Simulation summary

crystal & case & method & remark & ¹¹⁵In quadrupole coupling C_Q (eQV_zz/h) [MHz] & EFG asymmetry parameter η \\
\hline
a-InGaZnO$_4$ model prepared by cooling at 3 K/ps & In atom (neighbours O at 2.08, 2.08, 2.18, 2.18 and 2.25 Å; nearest metal Zn at 2.96 Å; 3.48 Å from the defect) at an O vacancy (charge +2; the missing O was bonded to 2 In and 1 Ga; nearest metals In at 2.5 Å, In at 2.6 Å, Ga at 2.6 Å, Ga at 3.2 Å and Zn at 3.2 Å) & HSE06 on r²SCAN geometries & such values missed their lab check, which had only other elements; a learned potential made the glass & -324 & 0.85 \\